We ran HISS on an O vacancy near the interface of SiO<sub>2</sub> on the polar faces of 4H-SiC (5.6 Å into the amorphous SiO2 from interface 2, the C face, (000-1), of 4H-SiC against SiO2, total charge 0, reaction: Si-Si + a free H atom → Si• + H-Si, or a bridge of H) (remark: one path at one site in one model; not checked against measurements) and found that its energy of the initial state relative to the neutral site alone and a free H atom is 0.03 eV, its energy of the transition state relative to the neutral site alone and a free H atom is 0.19 eV and its energy of the final state relative to the neutral site alone and a free H atom is -1.12 eV.